First-principles data

r²SCAN predicts that NaAgF2 (#194) has a cell volume per atom of 13.2 Å³/atom.